DFT results

| compound | case | theory | remark | result |
|---|---|---|---|---|
| an adlayer of SiCl on Si-terminated NiSi2(111) | 1.15 nm² cell | optB88-vdW//rev-vdW-DF2 | not checked against measurements | mean formation energy per adsorbate (0.9 per nm², against SiH4(g), HCl(g) and H2(g)) -0.86 eV; mean formation energy per adsorbate (3.5 per nm², against SiH4(g), HCl(g) and H2(g)) -1.16 eV; mean formation energy per adsorbate (5.2 per nm², against SiH4(g), HCl(g) and H2(g)) -1.19 eV; mean formation energy per adsorbate (10.4 per nm², against SiH4(g), HCl(g) and H2(g)) -0.85 eV |
| N(CH3)2-covered Al-terminated θ-CuAl2(001) | surface cell area 1.46 nm² | r²SCAN+rVV10//rev-vdW-DF2 | not checked against measurements; the surface itself rearranges; may be far too high, as forms that rebuild the surface were set aside | mean formation energy per adsorbate (6.8 per nm², against CH4(g), NH3(g) and H2(g)) 1.88 eV |